First-principles data

Crystal, Space group, System, Theory, Remark, Result
gallium(III) arsenide, -, "Ir incorporated on the Ga sublattice (IrGa), spin magnetic moments of 1 and 2 μB in charge states +1 and 0, respectively", r2SCAN, the spin is unsure, mass-weighted displacement ΔQ between the charge states (+1/0) 2.23 amu^½ Å; largest displacement of an atom between the charge states (+1/0) 0.09 Å
anatase titania, I41/amd, "Ni incorporated on the Ti sublattice (NiTi), charge 0, atom: Ti with 6 O at 1.91 to 2.01 Å, 3.0 Å from the defect", PBEsol ΔSCF on r²SCAN geometries, "such values missed their lab check, which had only other elements; metastable, as the same atoms form a lower defect", core-level Ti 2p binding-energy shift (relative to the perfect crystal) -0.10 eV
gaseous FeCl2(CO)2, -, name: dicarbonyldichloroiron, CCSD(T)//ωB97X-D3(BJ), not checked against measurements, vertical ionization energy 9.08 eV
α-cristobalite SiO2(101) surface with 4.9 single silanol groups per nm², -, "band of the O-H stretch of weakly hydrogen-bonded OH bonded to Si (one mode per cell) at the reacting site before the step Ge-O-H* + Hf(NMe2)4 → Ge-O-Hf(NMe2)3* + HNMe2 (earlier: GeCl4 binds at O-H and loses Cl as HCl, then H2O replaces the grafted group's Cl with OH, releasing HCl (three times)), slab model with a cell area of 1.6 nm²", PBEsol, "not checked against measurements; rough, from few k-points", "infrared intensity (per cell, summed over both in-plane directions) 320 km/mol"
single Bi adatom on clean RuO2(110), -, not reacted with the substrate, RPBE, the same calculation in r2SCAN+rVV10 missed its lab check; the slab's magnetism may be an artefact, binding energy against the free atom (positive if bound) 1.70 eV
the aqueous cleavage of the Zn-S bond of Zn(OH)(H2O)2-SH (a cluster model of ZnS) by water, -, "3 further explicit waters, in pure water, hydrolysis", r²SCAN-D4/SMD//B3LYP-D4, this method missed its lab check; includes the metal's uptake of water; the metal may hold too few waters, "Gibbs energy of the reactant complex relative to the separated reactants (25 °C) -20.0 kJ/mol; Gibbs energy of the transition state relative to the separated reactants (Zn-O forms and Zn-S breaks, 25 °C) 43.6 kJ/mol; Gibbs energy of the product complex relative to the separated reactants (25 °C) 38.3 kJ/mol"
MoC, P-6m2, "Pt migration by the vacancy mechanism, on Mo's site, paired with a vacancy of Mo, rich limits set by the pure elements or spontaneous vacancies, ignoring other compounds", PBEsol on r²SCAN geometries, the same calculation in r2SCAN missed its lab check; diffusion in real samples may be far faster, activation energy of diffusion with equilibrium vacancies (Mo-rich) 9.08 eV; activation energy of diffusion with equilibrium vacancies (C-rich) 8.63 eV
the gas-phase protolysis Pt(MeCp)(CH3)3 + (CH3)2NNH2 → Pt(CH3N(CH3)NH)(MeCp)(CH3)2 + CH4, -, -, ωB97M-V//ωB97X-D3(BJ), -, Eckart tunneling factor at the highest transition state (100 °C) 9.5; Eckart tunneling factor at the highest transition state (200 °C) 3.2; Eckart tunneling factor at the highest transition state (300 °C) 2.1; Eckart tunneling factor at the highest transition state (400 °C) 1.7
GaN(0001) slab with a mixed top termination of 75% Ga–NH2 and 25% Ga–NH3, -, "C atom (in C2H3O2, which has no bond to the surface; bonded to 2 O and C) of reacted acetic acid (split into C2H3O2 (with no bond to the surface) and H (on N)), coverage 0.95 × 10¹⁴ cm⁻²", HSE06 ΔSCF on r²SCAN+rVV10 geometries, not checked against measurements; the slab has an unscreened polarization field; other products may be lower, core-level C 1s binding-energy shift (relative to C bonded to 2 O and C in gaseous AcOH) -3.47 eV
the reaction MoBr4* → MoBr3* + Br* on Si-terminated Mo3Si(110) precovered with 5.9 I per nm², -, 1.35 nm² cell, rev-vdW-DF2, this method missed its lab check on clean surfaces' barriers; the clean surface was searched harder than the layer; it binds differently on the clean surface, "energy of the transition state less that on the clean surface, both relative to the gas 3.56 eV"
diffusion of the O self-interstitial along the Σ13 (510)[001] symmetric tilt grain boundary in rock-salt MgO, -, q = -2, r2SCAN, "this method missed its lab check; no finite-size charge correction; a carrier is delocalized, so it depends on the cell's size; not relaxed in its magnetic state; may depend on the cell's width", migration barrier (along [1-50]) 5.49 eV; migration barrier in the easiest direction minus the bulk's 0.15 eV
amorphous Ga-Zn oxide (Ga:Zn = 1:2), -, "O atom (bonded to 1 Ga and 2 Zn at 1.84 to 1.98 Å), defect-free, quenched sample 6", HSE06 on r²SCAN geometries, such values missed their lab check; a learned potential made the glass, quadrupole coupling C_Q of ¹⁷O 4.47 MHz
palladium, Fm-3m, "Br bound to a monovacancy, Br at a site neighboring 12 Pd", RPBE on rescaled r²SCAN geometries, "not checked against measurements; run without spin, though r2SCAN would give the crystal moments; the small cell strains the interstitial, raising its energy", "binding energy of interstitial Br to the vacancy (positive if they attract, without zero-point energy) 3.60 eV; binding energy of interstitial Br to the vacancy (positive if they attract, with zero-point energy from r2SCAN) 3.64 eV"
dipalladium silicide, P-62m, "solute Cr atoms, element-rich limits at μi = μi(pure element) or where a vacancy formation energy reaches zero, other compounds neglected", PBEsol on r²SCAN geometries, the same calculation in r2SCAN missed its lab check, "equilibrium activation energy of diffusion by Pd vacancies, from its most stable site (Pd-rich) 3.84 eV; equilibrium activation energy of diffusion by Pd vacancies, from its most stable site (Si-rich) 1.82 eV"
tantalum monocarbide, Fm-3m, "unsupported nanowire of diameter 0.6 nm with its axis along [110], made, longitudinal transport at 300 K, one 8-atom Ta4C4 unit per period", PBEsol on rescaled r²SCAN geometries, "not checked against measurements; gapped, so only thermal carriers conduct and the value is very unsure", ballistic conductance 0.383 G₀; ballistic conductance per cross-sectional area 0.106 ×10¹⁵ S/m²; ratio to the bulk's ballistic conductance per area 0.0981; ratio to the bulk's conductivity (at the same constant relaxation time) 0.0203
H2O2 on Cl/Mo(110) at an Cl precoverage of 8.9 atoms/nm², -, periodic surface cell of 1.12 square nanometres, rev-vdW-DF2, "an adsorbed state may be short-lived; only a state on top of the layer, and a chemisorbed one may have been missed", net Bader charge on the adsorbate -0.02 e; work function change on adsorption 0.16 eV; highest harmonic wavenumber of the adsorbate 3599 cm-1
P-3m1 HfS2 doped with 6.2×10^20 cm^-3 Br on S sites (2.08% substitution), -, "non-SOC calculation, bulk layered phase, ordered array of charge-neutral dopants, undoped lattice constants from r2SCAN+rVV10", HSE06 on r²SCAN+rVV10 geometries, not checked against measurements, "dopant scattering potential for electrons (rms matrix element times cell volume, between states 1.00 Å⁻¹ apart and 0.00 eV from the band edge) 45 eV Å³"
amorphous 10:1:1 indium-gallium-zinc oxide, -, "O atom (bonded to 3 In and 1 Zn; 3.37 Å from the defect) at an O vacancy (charge 0; the missing O was bonded to 3 In and 1 Zn; nearest metals In at 2.1 Å, In at 2.1 Å, Zn at 2.6 Å, In at 2.9 Å and Zn at 3.7 Å)", HSE06 on r²SCAN geometries, such values missed their lab check; a learned potential made the glass, quadrupole coupling C_Q of ¹⁷O 3.27 MHz
"β-Si3N4(0001) (6.0 NH2/nm², 6.0 NH/nm²)", -, "C atom (in a molecule with no bond to the surface; bonded to H, 2 C and Hf; one of 8 alike) of intact adsorbed Hf(MeCp)2Me(OMe), coverage 0.67 × 10¹⁴ cm⁻²", HSE06 ΔSCF on r²SCAN+rVV10 geometries, not checked against measurements, "core-level C 1s binding-energy shift (relative to C bonded to H, 2 C and Hf in gaseous Hf(MeCp)2Me(OMe), a mean over 8 such atoms) -0.98 eV"
zinc-blende GaP, F-43m, Mn on Ga's site, DD-RSH-CAM, this method missed its lab check, highest stable charge 0.00 e; lowest stable charge -1 e
Ir(111) surface with a 1/4 ML (2×2) oxygen overlayer in fcc hollow sites, -, "surface Ir atom (bonded to 9 Ir, and to Br of the adsorbate; 1.2 Å below the adsorbate-free surface's top heavy atom) beside adsorbed atomic Br, coverage 0.98 × 10¹⁴ cm⁻²", RPBE ΔSCF on r²SCAN+rVV10 geometries, -, "core-level Ir 4f7/2 binding energy (from the Fermi level, calibrated to one measured line) 60.52 eV; core-level Ir 4f7/2 binding-energy shift (relative to the substrate's own line) -0.29 eV"
monoclinic gallia, -, "N-Li pair (N_O–Li_i), charge 0, on the O site with 4 Ga at 1.87 to 2.07 Å, atom: N with 4 Ga at 1.86 to 1.98 Å, part of the defect", r2SCAN, -, Bader charge of N (ground state) -1.58 e
"WF6 adsorbed on AlN(10-10), with one NH2 on each top Al and one H on each top N", -, "coverage 1.08 per nm², reacted: split into WNH2F5 (with NH2 from the surface, on N) and F (on Al), 1 W-F bond opened", rev-vdW-DF2//r²SCAN+rVV10, not checked against measurements; other products may be lower, reactive adsorption energy from the gas (negative if exothermic) -1.65 eV
bare InP(110), -, "band of the C-H stretch of CH3 bonded to N (the lower in wavenumber of 2 such; one mode per cell) at the reacting site after the step SiMe3(NMe2) → SiMe3* + NMe2*, 1.5 nm² cell", PBEsol, the product may have lower forms, mean length of the stretching bonds 1.116 Å
In0.5Ga0.5As(110) (clean surface), -, "Cl atom (bonded to Cl, and to Ga of the surface) of intact adsorbed Cl2, coverage 0.69 × 10¹⁴ cm⁻²", r²SCAN on r²SCAN+rVV10 geometries, "the alloy is an ordered stand-in; at best metastable, as a reacted form is lower", Bader charge of Cl (ground state) -0.26 e
"*Rh(CH2CHCH2)3 → *Rh(CH2CHCH2)2(CH2CHCH) + *H on CH2CHCH2*-precovered Rh(111), 1.9 CH2CHCH2* nm⁻²", -, periodic surface cell of 1.57 square nanometres, harmonic transition-state theory on rev-vdW-DF2, "this method missed its lab check on clean surfaces' barriers; the barrier may be far too high, as the path may not begin at the reactant's lowest pose; may be too fast, as any rise to the separated fragments isn't counted", log10 of the forward rate constant in s⁻¹ (200 °C) 3.9; log10 of the forward rate constant in s⁻¹ (300 °C) 5.6; log10 of the forward rate constant in s⁻¹ (400 °C) 6.9
Al7BN8, Cm, "Sc incorporated on the Al sublattice (ScAl), ordered alloy, Wyckoff position 4b, coordinated by 4 N at an average distance of 1.90 Å", DD-RSH-CAM, -, zero phonon line (hole capture at charge -1) 5.03 eV; relaxation energy (hole capture at charge -1) 1.17 eV; mean phonon energy (hole capture at charge -1) 83 meV; lower bound on the Huang Rhys factor (hole capture at charge -1) 14.1; classical barrier to nonradiative capture (hole capture at charge -1) 3.17 eV; emission peak if radiative (hole capture at charge -1) 3.86 eV
Si–N bond scission by NH4⁺/HF2⁻ in water for the Si(NH2)3-N(SiH3)2 cluster model of silicon nitride, -, "with 3 extra water molecules treated explicitly, 1 mol L⁻¹ preassembled etchant, via an associative pathway", ωB97M-V/SMD//B3LYP-D4, "this method missed its lab check; the change with temperature is unreliable; probably overstates the barrier, as another protonated group would leave first; a lower path may exist; ωB97M-V's Si-N barriers are far below those from measured etch rates", "log10 of the Eyring rate per bond in s⁻¹ (80 °C, 1 mol/L of preassociated etchant) -2.0"
Si36F8O68 model of FSG (SiOF) containing 7 atom % F, -, "reaction Si-O + HBr → Si-Br + H-O of one molecule with one Si-O bond, scission of a representative 1.62 Å bond, with 4 O around the attacked silicon and 2 Si subtending 142° at the leaving oxygen", r²SCAN+rVV10, this method missed its lab check on reaction energies; the glass is a bond-switching model, "reaction energy (from the free gas and the empty glass, negative if favourable) 1.20 eV"
clean Cu(111), -, "band of the antisymmetric Cu-O stretch of O bonded to three Cu (2 modes per cell) at the reacting site after the step RuO4 → RuO3* + O*, slab model with a cell area of 0.9 nm²", r²SCAN+rVV10, the product may have lower forms, mean length of the stretching bonds 1.868 Å; Cartesian force constant between the bond's two atoms (along the bond) 9.4 eV/Å²
rutile germanium oxide, -, "Cd incorporated on the Ge sublattice (CdGe), spin magnetic moments of 1 and 0 μB in charge states -1 and -2, respectively", HISS, "from an extrapolated curve; such barriers missed their lab check, and real ones can be far lower", classical capture barrier from the configuration-coordinate curves (hole capture at charge -2) 0.32 eV
amorphous In-Zn oxide (In:Zn = 1:1), -, "O atom (bonded to 1 In and 2 Zn; 2.91 Å from the defect) at interstitial H (charge +1; as a hydroxyl; nearest metals In at 2.6 Å, In at 2.7 Å, In at 2.8 Å, Zn at 3.0 Å and In at 3.1 Å)", r2SCAN, "not checked against measurements; a learned potential made the glass; without the cell's charged background, about 0.2 eV higher per unit of positive charge; with the core hole its sign may differ", initial-state O 1s binding-energy shift (relative to its element's mean in the defect-free film) -0.41 eV; initial-state O 1s binding-energy shift (relative to the same atom without the defect) 0.03 eV